a-InGaZnO4 model prepared by cooling at 3 K/ps, O atom (bonded to 2 In and 2 Zn; 3.03 Å from the defect) at interstitial H (charge +1; as a hydroxyl; nearest metals Zn at 2.6 Å, Ga at 2.6 Å, Zn at 2.7 Å, In at 2.8 Å and In at 3.2 Å) by r²SCAN (remark: such values missed their lab check; a learned potential made the glass; includes a lasting rearrangement of the glass) => ¹⁷O quadrupolar coupling constant C_Q 1.77 MHz, electric-field-gradient (EFG) asymmetry η 0.58